Simulation summary

BaSrRu2O6 (#38), uniaxially strained by +3% along [100]
functional: PBE
net magnetic moment: 0.00 μB/atom

Au2AgSn3 (#167)
functional: PBEsol
volume: 22.5 Å³/atom

Hf2Zr3S10, sheet
functional: PBE
remark: without LO-TO splitting
highest zone-center phonon frequency: 328 cm-1

SrMgSeTe (#160)
functional: PBE
remark: without LO-TO splitting
highest zone-center phonon frequency: 227 cm-1

ScNbCS (#160), uniaxially strained by -0.8% along [0001]
functional: PET-OMAD-S (machine-learned potential)
volume: 13.8 Å³/atom

Ru4SiGe3 (R3)
functional: PBE
remark: doubtful: it includes the strain energy of another functional's geometry
formation energy: -0.33 eV/atom

In2GaSb3 (#8)
functional: PBE
density: 5.369 g/cm³
mean distance to the nearest neighbour: 2.768 Å
lattice constant a: 17.05 Å
lattice constant b: 4.580 Å
lattice constant c: 10.94 Å
β of the conventional cell: 105.8 °

Ag5CdSn2 (#25), uniaxially strained by +2% along [100]
functional: PBEsol
lattice constant a: 4.838 Å
lattice constant b: 6.020 Å
lattice constant c: 5.168 Å
density: 9.810 g/cm³
mean distance to the nearest neighbour: 2.924 Å
shortest distance from Cd to its first shell of neighbours: 2.901 Å

CoNiSi4 (#123), -3% (001) biaxial strain
functional: SevenNet-0 (machine-learned potential)
remark: without LO-TO splitting
highest zone-center phonon frequency: 352 cm-1

Ru3Rh (#25)
functional: LDA
remark: doubtful
mean Fermi velocity: 4.744 10⁵ m/s

LiBiO3 (#167), at the lattice parameters of LiNbO3
functional: HSE06@PBE
theoretical smallest direct gap: 2.817 eV
measured: unstrained LiBiO3 (Pccn): optical gap 1.8 eV (diffuse reflectance)

Ga4TeSeS2 (P3m1)
functional: PBE+D3(BJ)
bulk modulus: 32 GPa

wurtzite MgTe, uniaxially strained by +1% along [1-100]
functional: PBEsol
hole mass (harmonic mean over directions): 0.443 m_e
energy relative to the unstrained cell: 0.326 meV/atom
uniaxial stress, positive in tension: 0.320 GPa

CdCl2-type NiCl2, -1.5% (0001) biaxial strain
functional: LDA+U
net magnetic moment: 0.67 μB/atom

CoFeCr4S8 (F-43m)
functional: PBEsol
remark: not the ground state; doubtful
density: 4.319 g/cm³
mean distance to the nearest neighbour: 2.218 Å
lattice constant a: 9.622 Å
mean distance from the Co site to its 4 nearest neighbours: 2.134 Å

GeZr2NbO8 (P-4m2)
functional: MACE-MPA-0 (machine-learned potential)
formation energy: -2.74 eV/atom

Bi4MnO8 (#186)
functional: r2SCAN
net magnetic moment: 0.23 μB/atom

Ba3Nb2SnO9 (#123)
functional: MACE-MPA-0 (machine-learned potential)
lowest optical phonon at the zone centre (negative if imaginary): 62.28 cm⁻¹

Hf2Zr5N7 (#12), +2.4% (010) biaxial strain, out-of-plane dimension fixed
functional: PET-OMat-S (machine-learned potential)
energy relative to the unstrained cell: 22.48 meV/atom
mean in-plane stress, positive in tension: 12.02 GPa

NbSeS, isolated sheet
functional: GFN1-xTB (tight binding)
density of states within about 0.2 eV of the Fermi level: 1.533 states/eV per atom

Pb2STe (#166)
functional: PBEsol
mean electron effective mass: 0.12 m_e

SnSiO4 (#173), -3% (0001) biaxial strain
functional: HSE06
theoretical band gap: 4.78 eV

TaAs2 (I4/mmm)
functional: PET-MAD-S 1.6 (machine-learned potential)
formation energy: -0.22 eV/atom

Au2Cu2In3Sn (Pmm2), +2% biaxial strain in the (010) plane, other dimensions held
functional: r2SCAN
mean in-plane stress, positive in tension: 3.004 GPa